GAM predicts that the (10-10) surface of ZrNi2Sn [P63/mmc] (11.0 Å film) (remark: doubtful: it includes the strain energy of another functional's geometry) has an E_surf of 2.3 J/m2.

HSE06 predicts that Mg₃SSe₃Sn [Cm, no. 8] has a median optical transition energy E_med of 5.286 eV.

BEEF-vdW predicts that IrPt4Pd3 [I4/mmm] has an average DOS within approximately ±0.2 eV of the Fermi level of 1.572 states/eV per atom.

BLYP predicts that Sc6AlSn [P4/mmm] has an average DOS within approximately ±0.4 eV of the Fermi level of 1.464 states/eV per atom.

HISS gives the LaPd₄Sn₂ (0 0 1) surface [P4₂/mnm, no. 136] (10.6 Å thick layer) an average DOS within approximately ±0.2 eV of the Fermi level of 0.601 states/eV per atom.

r2SCAN gives HgPb₃Sn₂Te₆ [P1̄, no. 2] an average DOS within approximately ±0.4 eV of the Fermi level of 0.272 states/eV per atom.

r2SCAN gives a neutral missing nitrogen atom (site 2 of 3) in Al₄Ga₂N₃P₃ [Cm, no. 8] (24 atoms/cell) a mean outward NN displacement Δr around the defect of -0.005 Å and a largest displacement magnitude among host-lattice atoms of 0.109 Å.

PBEsol predicts that a (001) film of Na2TiO3 (about 8 Å thick, with Li for the outermost Na) has an avg. NN distance rNN of 1.903 Å, a thickness excluding van der Waals radii of 6.626 Å and a distance from a substituent to the closest unsubstituted atom of the slab of 1.923 Å.

r2SCAN+D3(BJ)-ATM gives a neutral missing gallium atom (site 4 of 7) in As₄Ga₇NP₂ [P1, no. 1] (pure-element reservoirs, 28-atom supercell) an E_form of 3.7 eV.

HSE06 predicts that a silver-for-indium substitution (site 2 of 3) in In₄La₂MgZn₃ [C222, no. 21] (on 1 of 12 sublattice sites) has a substitutional energy of 0.4 eV.

mBEEF gives a neutral P-on-As antisite (site 2 of 3) in GaAl5P3As3 [Pm] (24-atom cell, from the pure elements) (remark: doubtful: it includes the strain energy of another functional's geometry) an E_form of -0.2 eV.

WC predicts that an indium-for-zinc substitution in Cs₂F₆MnZn [Fm3̄m, no. 225] (on 1 of 4 sublattice sites) has a net spin magnetization integrated over the cell of 19 μ_B and a maximum local spin moment of 4.640 μ_B.

EAM (force field) predicts that Co₅Fe₃Pt [Imm2, no. 44] has a Debye temperature (elastic) of 294.3 K.

PBEsol gives a zirconium-for-tantalum substitution (site 3 of 3) in ordered Ta₀.₇₅Nb₀.₂₅Mo [P4/mmm, no. 123] (on 1 of 12 sublattice sites) an average DOS within approximately ±0.4 eV of the Fermi level of 0.732 states/eV per atom.

r2SCAN+D4 gives the (001) surface of Au5Ag6Zn [Immm] (18.1 Å film) (remark: doubtful: it includes the strain energy of another functional's geometry) an E_surf of 1.3 J/m2.

HISS gives a (110) thin film of CaIn₄Zn (~13 Å thick, indexed on the ordered crystal's axes, outermost Ca replaced by Mg) an electron work function of 4.1 eV.

r2SCAN+rVV10 predicts that the Al₂AsInSb₂ (0 1 0) surface [Imm2, no. 44] (12.9 Å thick layer) (remark: doubtful: it includes the strain energy of another functional's geometry) has an E_surf of 0.7 J/m2.

LDA gives BaCuSbSe3 [P21/m] an effective mass of electrons of 0.25 m_e.

PBEsol gives the PtRuTa₂ (1 0 0) surface [I4/mmm, no. 139] (6.1 Å thick layer) an E_surf of 3.0 J/m2.

HISS predicts that the Hf₃PdRu₂ (1 0 1) surface [P4/mmm, no. 123] (12.1 Å thick layer) has an electron work function of 3.6 eV.

PBEsol predicts that Cu₂Ni₄Pt [P1̄, no. 2] has an atomic volume of 11 Å³ per atom.

PET-MAD-S 1.6 (machine-learned potential) gives GaIn₄Se₂Te₃ [R3m, no. 160] a Hill shear modulus of 17.84 GPa, an isotropic Young's modulus in the Voigt–Reuss–Hill (VRH) scheme of 46.41 GPa, an elastic stiffness c11 of 65.82 GPa, an elastic stiffness c12 of 28.34 GPa, an elastic stiffness c13 of 27.83 GPa and an elastic stiffness c33 of 52.50 GPa.

HSE06 predicts that the SSc₃Se₂ (1 0 0) surface [Immm, no. 71] (9.4 Å thick layer) has an average DOS within approximately ±0.2 eV of the Fermi level of 0.473 states/eV per atom.

LDA predicts that a neutral missing magnesium atom in LaMg₂Si₂ [I4/mmm, no. 139] (25 atoms/cell) has an average DOS within approximately ±0.4 eV of the Fermi level of 0.503 states/eV per atom.